Sn-doped polar orthorhombic ZrO2 (Pca2₁) with Sn on 6.25% of cation sites, (001)-oriented film, ε = 0% (biaxial), one Zr30Sn2O64 special quasirandom structure, monodomain, x1 along the long cell axis, x3 along P referenced to fluorite by DFT (PBEsol) (remark: not checked against measurements) -> piezoelectric strain coefficient d33,f of a clamped thin film, normal to the film plane -5.34 pm/V